First-principles data

Formula & Case & Theory & Remark & Thermochemical threshold at 0 K [eV] \\
\hline
the gas-phase dissociative electron attachment e⁻ + InHFCl → InHF⁻ + Cl & - & r2SCAN-D4//ωB97X-D3(BJ) & not checked against measurements & 1.97 \\
gas-phase ion-pair formation e⁻ + CH2=CMeCOOMe → CH3C(CH2)CO2⁻ + CH3⁺ + e⁻ & parent molecule: methyl methacrylate & CCSD(T)//ωB97X-D3(BJ) & not checked against measurements & 10.11 \\
the gas-phase dissociative electron attachment e⁻ + CrO2F → CrO2⁻ + F & - & CCSD(T)//ωB97X-D3(BJ) & not checked against measurements; some of this molecule's thresholds have a large triples correction; spin-contaminated & 2.60 \\
the gas-phase dissociative ionization e⁻ + GeF2Br2 → GeFBr2 + F⁺ + 2 e⁻ & - & B2GP-PLYP-D3(BJ)//ωB97X-D3(BJ) & not checked against measurements & 22.42 \\
electron-induced heterolytic cleavage TaF₄(NH₂) → TaF₃(NH₂)⁺ + F⁻ in the gas phase & - & ωB97M-V//ωB97X-D3(BJ) & not checked against measurements & 9.69 \\
gas-phase EI fragmentation MoO₂F + e⁻ → [MoO₂]⁺ + F + 2e⁻ & - & B2GP-PLYP-D3(BJ)//ωB97X-D3(BJ) & not checked against measurements; spin-contaminated & 14.48 \\
dissociative ionization of gaseous Ru(OAc)₂ to Ru(OAc)⁺ + OAc + 2e⁻ by electron impact & - & B2GP-PLYP-D3(BJ)//ωB97X-D3(BJ) & not checked against measurements & 11.91 \\
dissociative (e,2e) reaction of gas-phase CHI₃ leading to neutral CI₃ and the H⁺ ion & - & r2SCAN-D4//ωB97X-D3(BJ) & - & 17.23 \\
gas-phase dissociative ionization e⁻ + MoO2(NMe2)2 → MoO2(NMe2) + NMe2⁺ + 2 e⁻ & - & B2GP-PLYP-D3(BJ)//ωB97X-D3(BJ) & not checked against measurements; a ground state's spin is unsure; the ion is taken intact, though it has a lower isomer & 12.35 \\
electron-impact polar dissociation of RuO gas to O⁻ + Ru⁺ & - & r2SCAN-D4//ωB97X-D3(BJ) & not checked against measurements; includes a large, rough spin-orbit shift; an atom's spin-orbit lowering may be too small & 11.26 \\
gas-phase EI fragmentation ZrCl₃(O₂CH) + e⁻ → [ZrCl₂(O₂CH)]⁺ + Cl + 2e⁻ & - & B2GP-PLYP-D3(BJ)//ωB97X-D3(BJ) & not checked against measurements & 11.77 \\
gas-phase dissociative ionization e⁻ + GaEt2Cl → GaEt2 + Cl⁺ + 2 e⁻ & - & r2SCAN-D4//ωB97X-D3(BJ) & not checked against measurements & 17.72 \\